{"compound": "orthorhombic Nb5Pt", "space_group": "Cmmm", "method": "r²SCAN", "Nb 4d orbital occupancy per atom": 4.2, "centroid of the occupied Nb 4d PDOS (E_F = 0) [eV]": -2.09, "Pt 5d orbital occupancy per atom": 8.7, "centroid of the occupied Pt 5d PDOS (E_F = 0) [eV]": -4.49}
{"compound": "C5H12N2O3", "space_group": "P2/c", "method": "r2SCAN+rVV10", "C 2p orbital occupancy per atom": 2.5, "occupied C 2p band centre relative to the VBM [eV]": -5.37, "H 1s orbital occupancy per atom": 0.6, "occupied H 1s band centre relative to the VBM [eV]": -5.74, "O 2p orbital occupancy per atom": 4.6, "occupied O 2p band centre relative to the VBM [eV]": -3.31}
{"compound": "cubic ordered W0.5Mo0.5", "space_group": "Fd-3m", "method": "r²SCAN", "W 5d orbital occupancy per atom": 4.9, "centroid of the occupied W 5d PDOS (E_F = 0) [eV]": -3.11, "Mo 4d orbital occupancy per atom": 5.2, "centroid of the occupied Mo 4d PDOS (E_F = 0) [eV]": -3.11}
{"compound": "YInV2O8", "space_group": "I-4m2", "method": "r²SCAN", "V 3d orbital occupancy per atom": 2.9, "occupied V 3d band centre relative to the VBM [eV]": -3.08, "O 2p orbital occupancy per atom": 4.8, "occupied O 2p band centre relative to the VBM [eV]": -2.01}
{"compound": "monoclinic Li2Co(CO3)(SO4)", "space_group": "P2_1/m", "method": "r2SCAN+U", "Co 3d orbital occupancy per atom": 7.2, "occupied Co 3d band centre relative to the VBM [eV]": -2.33, "C 2p orbital occupancy per atom": 1.4, "occupied C 2p band centre relative to the VBM [eV]": -6.16, "S 3p orbital occupancy per atom": 1.2, "occupied S 3p band centre relative to the VBM [eV]": -7.14}
{"compound": "tetragonal RhIrCu", "space_group": "P4/nmm", "method": "r²SCAN", "Rh 4d orbital occupancy per atom": 8.3, "centroid of the occupied Rh 4d PDOS (E_F = 0) [eV]": -2.86, "Ir 5d orbital occupancy per atom": 7.8, "centroid of the occupied Ir 5d PDOS (E_F = 0) [eV]": -3.91, "Cu 3d orbital occupancy per atom": 9.7, "centroid of the occupied Cu 3d PDOS (E_F = 0) [eV]": -2.69}
{"compound": "Bi3InO6", "space_group": "R-3", "method": "r²SCAN", "Bi 6s orbital occupancy per atom": 1.7, "occupied Bi 6s band centre relative to the VBM [eV]": -8.29, "Bi 6p orbital occupancy per atom": 1.4, "occupied Bi 6p band centre relative to the VBM [eV]": -3.54, "In 5s orbital occupancy per atom": 0.5, "occupied In 5s band centre relative to the VBM [eV]": -5.15}
{"compound": "C8H10Br2N6O2Zn", "space_group": "P-1", "method": "r2SCAN+rVV10", "Zn 3d orbital occupancy per atom": 10, "occupied Zn 3d band centre relative to the VBM [eV]": -5.14, "C 2p orbital occupancy per atom": 2.4, "occupied C 2p band centre relative to the VBM [eV]": -5.77, "O 2p orbital occupancy per atom": 4.7, "occupied O 2p band centre relative to the VBM [eV]": -3.01}